First-principles data

Calculations on TlInSnBr6 in P312 with r2SCAN+rVV10 yield a theoretical band gap Eg of 2.01 eV. Calculations on hexagonal Mn12 P7 Th2 in P6̄ with r2SCAN yield a theoretical band gap Eg of 0.00 eV. Calculations on orthorhombic Ac2 Ba1 H8 in Immm with HSE06 yield a theoretical band gap Eg of 2.53 eV. With HSE06, we obtain for Na9CeSi4S12 in C2 a theoretical band gap Eg of 3.50 eV. With HSE06, we obtain for monoclinic Cu1 O32 W8 Y5 in C2 a theoretical band gap Eg of 1.95 eV. Calculations on trigonal Br2 Mg2 S1 in P3̄m1 with HSE06 yield a theoretical band gap Eg of 4.95 eV. With HSE06, we obtain for monoclinic Cu1 Ir1 S2 in C2/m a theoretical band gap Eg of 1.31 eV. Calculations on monoclinic Gd1 Li1 O8 W2 in P2/c with HSE06 yield a theoretical band gap Eg of 5.13 eV. Calculations on monoclinic Cd1 F6 Na2 Pd1 in P2₁/c with HSE06 yield a theoretical band gap Eg of 3.87 eV. With HSE06, we obtain for CaAlO(BO3) in Ccc2 a theoretical band gap Eg of 6.59 eV. Calculations on tetragonal Ag1 Au2 Mg2 in P4/mbm with r2SCAN yield a theoretical band gap Eg of 0.00 eV. With r2SCAN, we obtain for orthorhombic Na3 Sr1 in Immm a theoretical band gap Eg of 0.00 eV. With r2SCAN+rVV10, we obtain for tetragonal I4 K2 Pd1 in I4/mmm a theoretical band gap Eg of 1.00 eV. Calculations on triclinic C₂₈H₃₆S₂ in P1̄ with r2SCAN+rVV10 yield a theoretical band gap Eg of 2.77 eV. Calculations on tetragonal F8 Li2 Pu1 Y1 in I4̄ with HSE06 yield a theoretical band gap Eg of 3.71 eV. Calculations on triclinic C₁₃H₈BrI₂NO in P1̄ with HSE06 yield a theoretical band gap Eg of 2.76 eV. With HSE06, we obtain for triclinic Co1 O5 P1 Zn1 in P1̄ a theoretical band gap Eg of 3.06 eV. With HSE06, we obtain for monoclinic NaAgS₂O₃·H₂O in Pc a theoretical band gap Eg of 3.29 eV. With HSE06, we obtain for AuScS2 in C2/c a theoretical band gap Eg of 1.88 eV. With HSE06, we obtain for orthorhombic Eu2 Mn1 O7 Sb1 in Imma a theoretical band gap Eg of 0.79 eV. With HSE06, we obtain for monoclinic N4 Sm1 Tb2 Y1 in P2/m (remark: 4f levels left out) a theoretical band gap Eg of 0.81 eV. With HSE06, we obtain for orthorhombic Ce1 Cs1 Ni1 S3 in Cmcm a theoretical band gap Eg of 1.56 eV. Calculations on LiLaAmSbO6 in P-1 with HSE06 yield a theoretical band gap Eg of 3.16 eV. Calculations on trigonal Ag1 Cl6 Cs1 Mo1 in P312 with HSE06 yield a theoretical band gap Eg of 1.17 eV. With HSE06, we obtain for KAgAu2F8 in I-4 a theoretical band gap Eg of 3.05 eV. Calculations on orthorhombic Ba1 Ni2 S3 in Cmcm with r2SCAN yield a theoretical band gap Eg of 0.11 eV. With r2SCAN+rVV10, we obtain for monoclinic Hg1 Na2 Sn1 Te4 in C2 a theoretical band gap Eg of 1.27 eV. Calculations on trigonal Ag2 Ce1 Cl9 Rb3 in P3̄m1 with HSE06 yield a theoretical band gap Eg of 0.99 eV. Calculations on tetragonal Co4 Fe1 in I4/mmm with r2SCAN yield a theoretical band gap Eg of 0.00 eV. Calculations on orthorhombic Hf3 Pd2 Si3 in Cmcm with r2SCAN yield a theoretical band gap Eg of 0.00 eV. With r2SCAN, we obtain for orthorhombic Ca2 In3 Zn1 in Pmm2 a theoretical band gap Eg of 0.00 eV. Calculations on triclinic In4 O12 Sn3 in P1 with GW (G0W0@r2SCAN) yield a theoretical band gap Eg of 3.03 eV. When In4 O12 Sn3 (phase not stated) is measured, the optical gap is 3.5 eV (film, 1e+21 carriers per cm³, 298 K, rough value, sputtered at room temperature, degenerate n-type, optical transmission).